Formula, Space group, Case, Theory, Remark, Result
omeiite (OsAs2), Pnnm, carriers: electrons, "PBEsol, with HSE06's band energies", -, "electron mobility from full matrix elements, along the best axis 120 cm²/(V s); weighted electron mobility, the mobility times the density-of-states mass to the power 3/2 140 cm²/(V s); momentum relaxation time of electrons 37 fs; size of the Seebeck coefficient with 10¹⁸ electrons per cm³, by that model 490 μV/K; acoustic phonons' share of the electrons' resistance, to the nearest 5% 5 %; electrons' density-of-states mass on HSE06's bands 1.40 mₑ"
gallium monoxide, Pbca, carriers: electrons, "PBEsol, with HSE06's band energies", -, "electron mobility from full matrix elements, along the best axis 350 cm²/(V s); weighted electron mobility, the mobility times the density-of-states mass to the power 3/2 37 cm²/(V s); momentum relaxation time of electrons 38 fs; size of the Seebeck coefficient with 10¹⁸ electrons per cm³, by that model 290 μV/K; acoustic phonons' share of the electrons' resistance, to the nearest 5% 0.00 %; electrons' density-of-states mass on HSE06's bands 0.29 mₑ"
Be2Si2C3, I-4m2, carriers: electrons, "PBEsol, with HSE06's band energies", -, "electron mobility from full matrix elements, along the best axis 1800 cm²/(V s); electron mobility in the basal plane, where the crystal is tetragonal, trigonal or hexagonal 1500 cm²/(V s); electron mobility along c 1800 cm²/(V s); weighted electron mobility, the mobility times the density-of-states mass to the power 3/2 620 cm²/(V s); momentum relaxation time of electrons 290 fs; size of the Seebeck coefficient with 10¹⁸ electrons per cm³, by that model 360 μV/K"
GeSi4O2S4, I-4m2, carriers: both, "PBEsol, with HSE06's band energies", -, "electron mobility from full matrix elements, along the best axis 110 cm²/(V s); electron mobility in the basal plane, where the crystal is tetragonal, trigonal or hexagonal 110 cm²/(V s); electron mobility along c, where the crystal is tetragonal, trigonal or hexagonal 52 cm²/(V s); weighted electron mobility, the mobility times the density-of-states mass to the power 3/2 65 cm²/(V s); momentum relaxation time of electrons 29 fs; size of the Seebeck coefficient with 10¹⁸ electrons per cm³, by that model 410 μV/K"
SiC, P42/mnm, carriers: electrons, "PBEsol, with HSE06's band energies", -, "electron mobility from full matrix elements, along the best axis 1800 cm²/(V s); electron mobility in the basal plane, where the crystal is tetragonal, trigonal or hexagonal 1800 cm²/(V s); electron mobility along c 1400 cm²/(V s); weighted electron mobility, the mobility times the density-of-states mass to the power 3/2 720 cm²/(V s); momentum relaxation time of electrons 340 fs; size of the Seebeck coefficient with 10¹⁸ electrons per cm³, by that model 360 μV/K"
ZnAl2SnAs4, I-42m, carriers: electrons, "PBEsol, with HSE06's band energies", -, "electron mobility from full matrix elements, along the best axis 1600 cm²/(V s); electron mobility in the basal plane, where the crystal is tetragonal, trigonal or hexagonal 1600 cm²/(V s); electron mobility along c, where the crystal is tetragonal, trigonal or hexagonal 1100 cm²/(V s); weighted electron mobility, the mobility times the density-of-states mass to the power 3/2 240 cm²/(V s); momentum relaxation time of electrons 150 fs; size of the Seebeck coefficient with 10¹⁸ electrons per cm³, by that model 310 μV/K"
InAl4Sb5, I-4, carriers: electrons, "PBEsol, with HSE06's band energies", -, "electron mobility from full matrix elements, along the best axis 380 cm²/(V s); electron mobility along c, where the crystal is tetragonal, trigonal or hexagonal 380 cm²/(V s); weighted electron mobility, the mobility times the density-of-states mass to the power 3/2 460 cm²/(V s); momentum relaxation time of electrons 58 fs; size of the Seebeck coefficient with 10¹⁸ electrons per cm³, by that model 480 μV/K; electrons' density-of-states mass on HSE06's bands 1.20 mₑ"
KPrCdZnS4, P3m1, carriers: electrons, "PBEsol, with HSE06's band energies", -, "electron mobility from full matrix elements, along the best axis 45 cm²/(V s); electron mobility in the basal plane, where the crystal is tetragonal, trigonal or hexagonal 45 cm²/(V s); weighted electron mobility, the mobility times the density-of-states mass to the power 3/2 25 cm²/(V s); momentum relaxation time of electrons 12 fs; size of the Seebeck coefficient with 10¹⁸ electrons per cm³, by that model 460 μV/K; electrons' density-of-states mass on HSE06's bands 0.77 mₑ"
GeSiC2, P-4m2, carriers: electrons, "PBEsol, with HSE06's band energies", -, "electron mobility from full matrix elements, along the best axis 2200 cm²/(V s); electron mobility in the basal plane, where the crystal is tetragonal, trigonal or hexagonal 1200 cm²/(V s); electron mobility along c 2200 cm²/(V s); weighted electron mobility, the mobility times the density-of-states mass to the power 3/2 450 cm²/(V s); momentum relaxation time of electrons 280 fs; size of the Seebeck coefficient with 10¹⁸ electrons per cm³, by that model 350 μV/K"
ordered Mg0.5Hg0.5O, R-3m, carriers: electrons, "PBEsol, with HSE06's band energies", not converged, "electron mobility from full matrix elements, along the best axis 210 cm²/(V s); electron mobility in the basal plane, where the crystal is tetragonal, trigonal or hexagonal 210 cm²/(V s); electron mobility along c 55 cm²/(V s); weighted electron mobility, the mobility times the density-of-states mass to the power 3/2 450 cm²/(V s); momentum relaxation time of electrons 41 fs"
beryllium diphosphide, Pna21, carriers: electrons, "PBEsol, with HSE06's band energies", -, "electron mobility from full matrix elements, along the best axis 700 cm²/(V s); weighted electron mobility, the mobility times the density-of-states mass to the power 3/2 700 cm²/(V s); momentum relaxation time of electrons 150 fs; size of the Seebeck coefficient with 10¹⁸ electrons per cm³, by that model 430 μV/K; acoustic phonons' share of the electrons' resistance, to the nearest 5% 5 %; electrons' density-of-states mass on HSE06's bands 1.11 mₑ"
KPrCd2S4 (potassium praseodymium cadmium sulfide), P-3m1, carriers: electrons, "PBEsol, with HSE06's band energies", -, "electron mobility from full matrix elements, along the best axis 160 cm²/(V s); electron mobility in the basal plane, where the crystal is tetragonal, trigonal or hexagonal 160 cm²/(V s); electron mobility along c, where the crystal is tetragonal, trigonal or hexagonal 130 cm²/(V s); weighted electron mobility, the mobility times the density-of-states mass to the power 3/2 18 cm²/(V s); momentum relaxation time of electrons 21 fs; size of the Seebeck coefficient with 10¹⁸ electrons per cm³, by that model 270 μV/K"
BeTe, F-43m, carriers: both, "PBEsol, with HSE06's band energies", -, "electron mobility from full matrix elements, along the best axis 430 cm²/(V s); weighted electron mobility, the mobility times the density-of-states mass to the power 3/2 410 cm²/(V s); momentum relaxation time of electrons 89 fs; size of the Seebeck coefficient with 10¹⁸ electrons per cm³, by that model 430 μV/K; acoustic phonons' share of the electrons' resistance, to the nearest 5% 35 %; electrons' density-of-states mass on HSE06's bands 0.98 mₑ"
AlGeSe3, R-3, carriers: electrons, "PBEsol, with HSE06's band energies", -, "electron mobility from full matrix elements, along the best axis 980 cm²/(V s); electron mobility in the basal plane 980 cm²/(V s); electron mobility along c, where the crystal is tetragonal, trigonal or hexagonal 480 cm²/(V s); weighted electron mobility, the mobility times the density-of-states mass to the power 3/2 63 cm²/(V s); momentum relaxation time of electrons 79 fs; size of the Seebeck coefficient with 10¹⁸ electrons per cm³, by that model 240 μV/K"
SrSnN2, R-3m, carriers: electrons, "PBEsol, with HSE06's band energies", -, "electron mobility from full matrix elements, along the best axis 1000 cm²/(V s); electron mobility in the basal plane, where the crystal is tetragonal, trigonal or hexagonal 1000 cm²/(V s); electron mobility along c 770 cm²/(V s); weighted electron mobility, the mobility times the density-of-states mass to the power 3/2 69 cm²/(V s); momentum relaxation time of electrons 98 fs; size of the Seebeck coefficient with 10¹⁸ electrons per cm³, by that model 220 μV/K"
stishovite (SiO2), P42/mnm, carriers: electrons, "PBEsol, with HSE06's band energies", -, "electron mobility from full matrix elements, along the best axis 460 cm²/(V s); electron mobility in the basal plane, where the crystal is tetragonal, trigonal or hexagonal 350 cm²/(V s); electron mobility along c, where the crystal is tetragonal, trigonal or hexagonal 460 cm²/(V s); weighted electron mobility, the mobility times the density-of-states mass to the power 3/2 110 cm²/(V s); momentum relaxation time of electrons 99 fs; size of the Seebeck coefficient with 10¹⁸ electrons per cm³, by that model 340 μV/K"
copper aluminum disulfide, Pmc21, carriers: electrons, "PBEsol, with HSE06's band energies", -, "electron mobility from full matrix elements, along the best axis 550 cm²/(V s); weighted electron mobility, the mobility times the density-of-states mass to the power 3/2 75 cm²/(V s); momentum relaxation time of electrons 86 fs; size of the Seebeck coefficient with 10¹⁸ electrons per cm³, by that model 280 μV/K; acoustic phonons' share of the electrons' resistance, to the nearest 5% 10 %; electrons' density-of-states mass on HSE06's bands 0.27 mₑ"
LiTaCoGa intermetallic, F-43m, carriers: electrons, "PBEsol, with HSE06's band energies", -, "electron mobility from full matrix elements, along the best axis 22 cm²/(V s); weighted electron mobility, the mobility times the density-of-states mass to the power 3/2 220 cm²/(V s); momentum relaxation time of electrons 29 fs; size of the Seebeck coefficient with 10¹⁸ electrons per cm³, by that model 640 μV/K; acoustic phonons' share of the electrons' resistance, to the nearest 5% 10 %; electrons' density-of-states mass on HSE06's bands 4.59 mₑ"
aluminum monotelluride, R-3m, carriers: electrons, "PBEsol, with HSE06's band energies", not converged, "electron mobility from full matrix elements, along the best axis 150 cm²/(V s); electron mobility along c, where the crystal is tetragonal, trigonal or hexagonal 150 cm²/(V s)"
GaS, R3m, carriers: electrons, "PBEsol, with HSE06's band energies", -, "electron mobility from full matrix elements, along the best axis 140 cm²/(V s); electron mobility in the basal plane 140 cm²/(V s); electron mobility along c, where the crystal is tetragonal, trigonal or hexagonal 130 cm²/(V s); weighted electron mobility, the mobility times the density-of-states mass to the power 3/2 180 cm²/(V s); momentum relaxation time of electrons 34 fs; size of the Seebeck coefficient with 10¹⁸ electrons per cm³, by that model 470 μV/K"
ordered W0.5Mo0.5Se2, P-6m2, carriers: electrons, "PBEsol, with HSE06's band energies", -, "electron mobility from full matrix elements, along the best axis 350 cm²/(V s); electron mobility in the basal plane, where the crystal is tetragonal, trigonal or hexagonal 350 cm²/(V s); electron mobility along c, where the crystal is tetragonal, trigonal or hexagonal 350 cm²/(V s); weighted electron mobility 570 cm²/(V s); momentum relaxation time of electrons 120 fs; size of the Seebeck coefficient with 10¹⁸ electrons per cm³, by that model 470 μV/K"
AlSi2P, R3m, carriers: electrons, "PBEsol, with HSE06's band energies", not converged, "electron mobility from full matrix elements, along the best axis 830 cm²/(V s); electron mobility in the basal plane, where the crystal is tetragonal, trigonal or hexagonal 510 cm²/(V s); electron mobility along c, where the crystal is tetragonal, trigonal or hexagonal 830 cm²/(V s); weighted electron mobility, the mobility times the density-of-states mass to the power 3/2 750 cm²/(V s); momentum relaxation time of electrons 120 fs"
Zn4SiO6, I-4, carriers: electrons, "PBEsol, with HSE06's band energies", -, "electron mobility from full matrix elements, along the best axis 130 cm²/(V s); electron mobility in the basal plane, where the crystal is tetragonal, trigonal or hexagonal 120 cm²/(V s); electron mobility along c 130 cm²/(V s); weighted electron mobility, the mobility times the density-of-states mass to the power 3/2 21 cm²/(V s); momentum relaxation time of electrons 22 fs; size of the Seebeck coefficient with 10¹⁸ electrons per cm³, by that model 300 μV/K"
Cd2InAsS2, Imm2, carriers: electrons, "PBEsol, with HSE06's band energies", -, "electron mobility from full matrix elements, along the best axis 1500 cm²/(V s); weighted electron mobility, the mobility times the density-of-states mass to the power 3/2 52 cm²/(V s); momentum relaxation time of electrons 94 fs; size of the Seebeck coefficient with 10¹⁸ electrons per cm³, by that model 190 μV/K; acoustic phonons' share of the electrons' resistance, to the nearest 5% 0.00 %; electrons' density-of-states mass on HSE06's bands 0.11 mₑ"
CaBiSbO6, P312, carriers: electrons, "PBEsol, with HSE06's band energies", -, "electron mobility from full matrix elements, along the best axis 96 cm²/(V s); electron mobility in the basal plane, where the crystal is tetragonal, trigonal or hexagonal 96 cm²/(V s); electron mobility along c, where the crystal is tetragonal, trigonal or hexagonal 58 cm²/(V s); weighted electron mobility, the mobility times the density-of-states mass to the power 3/2 25 cm²/(V s); momentum relaxation time of electrons 22 fs; size of the Seebeck coefficient with 10¹⁸ electrons per cm³, by that model 340 μV/K"
SiBCP, P3m1, carriers: electrons, "PBEsol, with HSE06's band energies", -, "electron mobility from full matrix elements, along the best axis 1900 cm²/(V s); electron mobility in the basal plane, where the crystal is tetragonal, trigonal or hexagonal 1100 cm²/(V s); electron mobility along c 1900 cm²/(V s); weighted electron mobility, the mobility times the density-of-states mass to the power 3/2 600 cm²/(V s); momentum relaxation time of electrons 280 fs; size of the Seebeck coefficient with 10¹⁸ electrons per cm³, by that model 370 μV/K"
HgZn2BeSe4, I-4, carriers: electrons, "PBEsol, with HSE06's band energies", -, "electron mobility from full matrix elements, along the best axis 640 cm²/(V s); electron mobility in the basal plane, where the crystal is tetragonal, trigonal or hexagonal 640 cm²/(V s); electron mobility along c, where the crystal is tetragonal, trigonal or hexagonal 560 cm²/(V s); weighted electron mobility, the mobility times the density-of-states mass to the power 3/2 33 cm²/(V s); momentum relaxation time of electrons 53 fs; size of the Seebeck coefficient with 10¹⁸ electrons per cm³, by that model 230 μV/K"
MgZnGeO4, Imma, carriers: electrons, "PBEsol, with HSE06's band energies", -, "electron mobility from full matrix elements, along the best axis 230 cm²/(V s); weighted electron mobility, the mobility times the density-of-states mass to the power 3/2 36 cm²/(V s); momentum relaxation time of electrons 38 fs; size of the Seebeck coefficient with 10¹⁸ electrons per cm³, by that model 290 μV/K; acoustic phonons' share of the electrons' resistance, to the nearest 5% 0.00 %; electrons' density-of-states mass on HSE06's bands 0.30 mₑ"
ordered Mg0.75Hg0.25Te, I-42m, carriers: electrons, "PBEsol, with HSE06's band energies", -, "electron mobility from full matrix elements, along the best axis 420 cm²/(V s); electron mobility in the basal plane, where the crystal is tetragonal, trigonal or hexagonal 420 cm²/(V s); electron mobility along c, where the crystal is tetragonal, trigonal or hexagonal 340 cm²/(V s); weighted electron mobility, the mobility times the density-of-states mass to the power 3/2 30 cm²/(V s); momentum relaxation time of electrons 43 fs; size of the Seebeck coefficient with 10¹⁸ electrons per cm³, by that model 250 μV/K"
CsRhTe2 (cesium rhodium telluride), R-3m, carriers: electrons, "PBEsol, with HSE06's band energies", -, "electron mobility from full matrix elements, along the best axis 1300 cm²/(V s); electron mobility in the basal plane, where the crystal is tetragonal, trigonal or hexagonal 1300 cm²/(V s); electron mobility along c, where the crystal is tetragonal, trigonal or hexagonal 200 cm²/(V s); weighted electron mobility 850 cm²/(V s); momentum relaxation time of electrons 140 fs; size of the Seebeck coefficient with 10¹⁸ electrons per cm³, by that model 400 μV/K"
MgZn2O3 (magnesium zinc oxide), Immm, carriers: electrons, "PBEsol, with HSE06's band energies", -, "electron mobility from full matrix elements, along the best axis 290 cm²/(V s); weighted electron mobility, the mobility times the density-of-states mass to the power 3/2 40 cm²/(V s); momentum relaxation time of electrons 45 fs; size of the Seebeck coefficient with 10¹⁸ electrons per cm³, by that model 280 μV/K; acoustic phonons' share of the electrons' resistance, to the nearest 5% 0.00 %; electrons' density-of-states mass on HSE06's bands 0.27 mₑ"
ordered Ge0.25Si0.75C, P-4m2, carriers: electrons, "PBEsol, with HSE06's band energies", -, "electron mobility from full matrix elements, along the best axis 2500 cm²/(V s); electron mobility in the basal plane, where the crystal is tetragonal, trigonal or hexagonal 1400 cm²/(V s); electron mobility along c 2500 cm²/(V s); weighted electron mobility, the mobility times the density-of-states mass to the power 3/2 580 cm²/(V s); momentum relaxation time of electrons 320 fs; size of the Seebeck coefficient with 10¹⁸ electrons per cm³, by that model 360 μV/K"